Calculated properties

Task: estimate the WC result for the (110) surface of FeNi$_2$ (No. 139) (7.0 Å thick layer).
Answer: density of states within about 0.2 eV of the Fermi level 1.044 states/eV per atom, spin polarisation near the Fermi level -67.64 % and largest spin moment on one atom 3.086 μB

Task: estimate the LDA result for the (11$\bar{2}$0) surface of Ti$_2$WMoC$_4$ (No. 160) (4.6 Å thick layer).
Answer: density of states within about 0.2 eV of the Fermi level 0.509 states/eV per atom

Q: What does mTASK give for FeAlGe (P4/nmm)?
A: The density of states within about 0.2 eV of the Fermi level is 0.485 states/eV per atom.

Task: estimate the HSE06 result for the (110) surface of BaSr3Zn2 (C2/m) (8.6 Å film).
Answer: density of states within about 0.2 eV of the Fermi level 0.943 states/eV per atom

Task: estimate the HSE12s result for the (001) surface of BaSr$_2$Pd (No. 63) (15.5 Å thick layer).
Answer: density of states within about 0.2 eV of the Fermi level 0.647 states/eV per atom

Q: What does HISS+SOC give for the (010) surface of La$_5$FeAg$_2$ (No. 55) (18.3 Å thick layer)?
A: The density of states within about 0.2 eV of the Fermi level is 0.821 states/eV per atom.

Task: estimate the r²SCAN+rVV10 result for the (010) surface of TaNiGe (Pnma) (7.5 Å film).
Answer: density of states within about 0.2 eV of the Fermi level 0.712 states/eV per atom

Task: estimate the HSE06 result for the (100) surface of CaCuAl (I4/mmm) (8.6 Å film) (remark: doubtful).
Answer: density of states within about 0.2 eV of the Fermi level 0.325 states/eV per atom

Task: estimate the r²SCAN+SOC result for the (001) surface of HfRhAl (No. 62) (11.2 Å thick layer).
Answer: density of states within about 0.2 eV of the Fermi level 0.516 states/eV per atom

Task: estimate the HSE03 result for the (101) surface of TiPd3Zn2 (P4/mmm) (11.0 Å film).
Answer: density of states within about 0.2 eV of the Fermi level 0.354 states/eV per atom, spin polarisation near the Fermi level 23.47 % and largest spin moment on one atom 1.010 μB

Task: estimate the WC result for a (100) thin film of Au$_4$Cu$_5$Zn (slab thickness of about 13 Å, surface indexed in the ordered cell) (remark: doubtful).
Answer: density of states within about 0.2 eV of the Fermi level 0.287 states/eV per atom

Q: What does PBEsol give for the (110) surface of NbCo3Al2 (P4/mmm) (7.8 Å film)?
A: The density of states within about 0.2 eV of the Fermi level is 0.950 states/eV per atom.

Q: What does vdW-DF2 give for the (110) surface of Zr3GeO (Cmcm) (10.1 Å film)?
A: The density of states within about 0.2 eV of the Fermi level is 0.768 states/eV per atom.

Task: estimate the HSE06 result for the (100) surface of BaCo$_2$Ge$_2$ (No. 139) (4.0 Å thick layer).
Answer: density of states within about 0.2 eV of the Fermi level 0.305 states/eV per atom and largest spin moment on one atom 1.677 μB

Task: estimate the HISS result for the (010) surface of Zr$_2$Co$_2$Al (No. 71) (15.6 Å thick layer).
Answer: density of states within about 0.2 eV of the Fermi level 0.447 states/eV per atom

Task: estimate the LDA result for the (001) surface of MnFe$_2$ (No. 69) (6.0 Å thick layer).
Answer: density of states within about 0.2 eV of the Fermi level 1.496 states/eV per atom, spin polarisation near the Fermi level 17.50 % and largest spin moment on one atom 2.115 μB

Q: What does HSEsol give for a 2D slab of Nb$_2$CSe$_2$ (No. 164) (number of layers: 2)?
A: The density of states within about 0.2 eV of the Fermi level is 0.170 states/eV per atom.

Task: estimate the HSE06 result for the (10-10) surface of TaCo3 (P63/mmc) (8.8 Å film).
Answer: density of states within about 0.2 eV of the Fermi level 0.344 states/eV per atom, spin polarisation near the Fermi level -26.88 % and largest spin moment on one atom 1.903 μB

Task: estimate the r²SCAN+SOC result for the (100) surface of Zr2TiN (Immm) (6.6 Å film).
Answer: density of states within about 0.2 eV of the Fermi level 1.049 states/eV per atom

Task: estimate the AM05 result for the (100) surface of Mg$_6$AuGa (No. 139) (7.4 Å thick layer).
Answer: density of states within about 0.2 eV of the Fermi level 0.367 states/eV per atom

Task: estimate the BEEF-vdW result for the (10$\bar{1}$0) surface of NbCo (No. 194) (4.3 Å thick layer).
Answer: density of states within about 0.2 eV of the Fermi level 1.336 states/eV per atom, spin polarisation near the Fermi level -16.00 % and largest spin moment on one atom 0.874 μB

Q: What does r²SCAN+D3(BJ)-ATM give for the (10-10) surface of ZrCuAl (P-62m) (22.7 Å film)?
A: The density of states within about 0.2 eV of the Fermi level is 0.576 states/eV per atom.

Task: estimate the r²SCAN+D3(BJ)-ATM result for La$_3$BiSe$_2$ (No. 164).
Answer: density of states within about 0.2 eV of the Fermi level 0.470 states/eV per atom

Q: What does HSEsol give for the (100) surface of Sc5CO5 (C2/m) (9.4 Å film)?
A: The density of states within about 0.2 eV of the Fermi level is 0.400 states/eV per atom.

Q: What does rev-vdW-DF2 give for La2Ru2Al (Immm)?
A: The density of states within about 0.2 eV of the Fermi level is 0.635 states/eV per atom.

Task: estimate the HSE06 result for the (110) surface of HfTiTaPd (P4mm) (4.6 Å film).
Answer: density of states within about 0.2 eV of the Fermi level 0.523 states/eV per atom

Q: What does r2SCAN give for the (100) surface of Ca$_6$AuAg (No. 139) (10.4 Å thick layer)?
A: The density of states within about 0.2 eV of the Fermi level is 0.868 states/eV per atom.

Q: What does PBEsol give for La$_2$Ni$_3$Si$_2$ (No. 12)?
A: The density of states within about 0.2 eV of the Fermi level is 0.707 states/eV per atom.

Task: estimate the r2SCAN result for V$_2$MnPd$_6$ (No. 12).
Answer: density of states within about 0.2 eV of the Fermi level 0.851 states/eV per atom, spin polarisation near the Fermi level 17.18 % and largest spin moment on one atom 4.083 μB

Task: estimate the rev-vdW-DF2 result for the (010) surface of La$_2$PtPd$_2$ (No. 71) (13.3 Å thick layer).
Answer: density of states within about 0.2 eV of the Fermi level 0.743 states/eV per atom

Task: estimate the SOGGA result for a (010) thin film of SrAu$_2$AgGe (film thickness ca. 9 Å, Miller indices {100} in the underlying tetragonal lattice, Pb substitution at the outermost Ge positions).
Answer: density of states within about 0.2 eV of the Fermi level 0.524 states/eV per atom

Q: What does r2SCAN give for the (11$\bar{2}$0) surface of RhCo$_2$Ni (No. 156) (6.4 Å thick layer)?
A: The density of states within about 0.2 eV of the Fermi level is 0.912 states/eV per atom, the spin polarisation near the Fermi level is -65.96 % and the largest spin moment on one atom is 2.114 μB.